First-principles data

## decomposition of Si3H8* to SiH3SiH2SiH2* + H* over Co/Si-terminated CoSi(100) in the presence of coadsorbed CH2CHCH2 (3.4 nm⁻²), surface cell area 1.17 nm²
harmonic transition-state theory on RPBE//rev-vdW-DF2 results
remark: the layer rearranges into a higher form than its reference, and a lower one may exist; it may split as it lands; the reactant is unbound in this method, so this means little
log10 of the forward rate constant in s⁻¹ (200 °C): 10.8
log10 of the forward rate constant in s⁻¹ (300 °C): 11.0
log10 of the forward rate constant in s⁻¹ (400 °C): 11.1

## fluorinated anatase TiO2(001) slab, terminal F density 4.7 nm⁻², etch step HCl(g) → Cl (on 1 Ti) + H (on 1 O), with the surface's Ti-F formed (HCl splitting its H-Cl bond, starting over Ti and O), 1.28 nm² surface cell
rev-vdW-DF2//r²SCAN+rVV10 results
remark: not checked against measurements
adsorption energy before reaction (negative if bound): -0.17 eV
reaction energy (from the separated reactants to the product): -0.43 eV

## amorphous GaZnO_x (Ga/Zn = 1/1), O atom (neighbours Ga at 1.83 Å (which has 4 O), Ga at 1.85 Å (4 O), Zn at 2.05 Å (4 O)), defect-free, melt-quenched sample 3, broadened by 1 eV, energy scale aligned to the experimental peak of ZnO
r²SCAN with a full core hole results
remark: not checked against measurements; a learned potential made the glass
peak cross-section of the O K-edge absorption (the only peak): 1.13 Mb

## Al (Fm-3m), Br interstitial defect (Br_i), lowest-energy site, Br coordinated by 4 Al
r2SCAN results
shortest Br-Al distance: 2.33 Å
distance of Br from the nearest ideal Al site: 1.72 Å

## O vacancy with added H and OH near the interface of Si4O5N2 on Si(001), a-Si4O5N2 side of interface 1, d = 0.3 Å
HSE06 results
remark: one site in one model; a lower structure may be missing; its depth differs with its charge; not checked against measurements
binding energy (positive if bound) relative to a free H atom and a free OH radical (charge 0 before and after): 6.72 eV
binding energy (positive if bound) relative to a free H atom and a free OH radical (Fermi level at the VBM of Si): 6.72 eV
binding energy (positive if bound) relative to a free H atom and a free OH radical (Fermi level at mid-gap of Si): 6.72 eV
binding energy (positive if bound) relative to a free H atom and a free OH radical (Fermi level at the CBM of Si): 6.72 eV

## cubic diamond (C), S–H defect pair (S_C–H_i), defect charge -1, Cs point symmetry
PBEsol at r²SCAN's lattice results
bond length H-S (at the defect): 1.299 Å

## sapphire (Al2O3), Ni-on-Al substitution (NiAl), charge -1, spin 1, about C3 symmetry, nucleus: Ni with 6 O at 1.98 to 2.07 Å, part of the defect and with the most spin
r²SCAN on HSE06 geometries results
remark: transition-metal guests' couplings missed their lab check; much of the isotropic part may be the PAW potential's error; the orbital term is left out, and may be large
isotropic ⁶¹Ni hyperfine coupling a: 64.6 MHz

## Zn on In's site beside a vacancy of Se in free-standing monolayer InSe
r²SCAN+rVV10 results
remark: such values missed their lab check
transition level above valence band (+1/0): 0.59 eV
transition level below conduction band (+1/0): 1.48 eV
transition level relative to the vacuum level (+1/0): -5.68 eV
transition level above valence band (0/-1): 1.05 eV
transition level below conduction band (0/-1): 1.02 eV
transition level relative to the vacuum level (0/-1): -5.22 eV